DFT results

[LAK on r2SCAN geometries] amorphous InGaZnO4 quenched at 270 K/ps, O atom (bonded to 2 Ga and 1 Zn; 2.95 Å from the defect) at an O vacancy holding one H (charge +1; as H on metal; the missing O was bonded to 2 In, 1 Ga and 1 Zn; nearest metals In at 2.0 Å, Zn at 2.2 Å, In at 2.8 Å, Ga at 3.3 Å and Ga at 3.5 Å) (remark: such values missed their lab check; a learned potential made the glass; includes a lasting rearrangement of the glass): ¹⁷O quadrupolar coupling constant C_Q = 4.86 MHz